First-principles data

orthorhombic NOF in P2$_1$2$_1$2$_1$, no. 19 by rVV10 => incompressibility 12 GPa